{"compound": "clean C54 TiSi₂(001) surface", "system": "surface Ti atom (bonded to H and 7 Si, and to C of the adsorbate; level with the adsorbate-free surface's top heavy atom) beside intact adsorbed SiH3(NiPr2), adsorbate coverage of 0.64 per nm²", "method": "r2SCAN ΔSCF on r2SCAN+rVV10 geometries", "remark": "its lab check passed, but had no case like this; the thin slab distorts; the surface is metastable, as it has a lower form; its calibration, in a metal, may not carry over; a bond of the surface opens", "Ti 2p3/2 core-level binding energy relative to EF (calibrated against one experimental peak) [eV]": 453.90}
{"compound": "clean (0001) surface of titanium", "system": "surface Ti atom (bonded to 10 Ti, and to 2 C, 2 O and Mo of the adsorbate; 0.1 Å below the adsorbate-free surface's top heavy atom) beside reacted Mo(CO)6 (split into C4MoO4 (on Ti), C (on Ti), O (on Ti) and CO (on Ti)), adsorbate coverage of 0.84 per nm²", "method": "PBEsol ΔSCF on r2SCAN+rVV10 geometries", "remark": "its lab check passed, but had no case like this; other products may be lower", "Ti 2p3/2 core-level binding energy relative to EF (calibrated against one experimental peak) [eV]": 453.84, "EB(Ti 2p3/2) − EB(substrate Ti 2p3/2) [eV]": 0.10}
{"compound": "orthorhombic Hf0.5Zr0.5O2 between TiN(111) electrodes with 5.6 more O per nm²", "system": "Ti atom (bonded to 4 N at 2.05 to 2.13 Å and 2 O at 2.14 to 2.21 Å; bonded to the added N; in the electrode's outer plane that the polarization points towards) at interstitial N (1.5 Å outside the electrode's outer plane that the polarization points towards) in a stack", "method": "r2SCAN ΔSCF", "remark": "atoms' shifts narrowly missed their lab check; one small model of the interface; the oxide has a head-to-head domain wall; includes a wider rearrangement of the stack", "Fermi-level-referenced Ti 2p3/2 binding energy (calibrated with one measured line) [eV]": 454.87, "Ti 2p core-electron binding energy (CEBE) minus its mean inside the electrode without the defect [eV]": -0.28}
{"compound": "NH/TiN(111) (1 ML, bulk-continuation N sites)", "system": "surface Ti atom (bonded to 3 N, and to O of the adsorbate; 0.7 Å above the adsorbate-free surface's top heavy atom) beside intact adsorbed OH, adsorbate coverage of 1.08 per nm²", "method": "PBEsol ΔSCF on r2SCAN+rVV10 geometries", "remark": "its lab check passed, but had no case like this; an idealized termination; its calibration, in a metal, may not carry over; a bond of the surface opens", "Ti 2p3/2 core-level binding energy relative to EF (calibrated against one experimental peak) [eV]": 455.62}
{"compound": "hydroxylated anatase TiO₂(001) slab with 4.7 terminally bound OH per nm² of surface", "system": "surface Ti atom (bonded to 5 O, and to O of the adsorbate; 1.5 Å below the adsorbate-free surface's top heavy atom) beside intact adsorbed BuPO3H2, adsorbate coverage of 0.78 per nm²", "method": "HSE06 ΔSCF on r2SCAN+rVV10 geometries", "remark": "its lab check passed, but had no case like this; the real surface's full reconstruction is left out; its calibration, in a metal, may not carry over; less sure for a transition metal in a compound", "BE(Ti 2p3/2) relative to E_vac of the surface prior to adsorption (single-line experimental calibration) [eV]": 463.99}
{"compound": "hydroxyl-covered monoclinic HfO₂(001) with a bridging OH density of 7.6 × 10¹⁴ cm⁻²", "system": "Ti atom (in C9H21O3Ti; bonded to 3 O, and to 3 O of the surface) of the adsorbed product of the step O-H* + Ti(OiPr)4 → O-Ti(OiPr)3* + iPrOH, adsorbate coverage of 0.95 per nm²", "method": "r2SCAN ΔSCF on r2SCAN+rVV10 geometries", "remark": "its lab check passed, but had no case like this; its calibration, in a metal, may not carry over; the product may have lower forms; less sure for a transition metal in a compound", "BE(Ti 2p3/2) relative to E_vac of the surface prior to adsorption (single-line experimental calibration) [eV]": 462.60}
{"compound": "adsorbate-free CoSi₂(111) cut to expose an intact Si-Co-Si sandwich layer", "system": "Ti atom (in I3Ti; bonded to 3 I, and to 4 Si and 3 Co of the surface) of reacted TiI4 (split into I3Ti (on Co and Si) and I (on Co and Si)), adsorbate coverage of 0.91 per nm²", "method": "PBEsol ΔSCF on r2SCAN+rVV10 geometries", "remark": "its lab check passed, but had no case like this; its calibration, in a metal, may not carry over; other products may be lower; less sure for a transition metal in a compound", "Ti 2p3/2 core-level binding energy relative to EF (calibrated against one experimental peak) [eV]": 454.22}
{"compound": "TiN(001)–amorphous SiO₂–TiN(001) junction with O added at an areal density of 1.7 nm⁻²", "system": "Ti atom (bonded to 5 N at 2.11 to 2.16 Å and 1 Si at 2.78 Å; 1.9 Å from the defect's centre; in the electrode's outer plane) at an O vacancy (1.9 Å into the amorphous SiO2 from the electrode's outer plane) in a stack", "method": "PBEsol ΔSCF on r2SCAN geometries", "remark": "atoms' shifts narrowly missed their lab check; one small model of the interface", "Fermi-level-referenced Ti 2p3/2 binding energy (calibrated with one measured line) [eV]": 455.71, "Ti 2p core-electron binding energy (CEBE) minus its mean inside the electrode without the defect [eV]": 0.17, "Ti 2p core-level shift in the initial-state approximation, relative to the average for atoms inside the electrode in the absence of the defect [eV]": 0.17, "Ti 2p final-state shift vs. the mean peak position in the electrode interior in the absence of the defect [eV]": 0.00}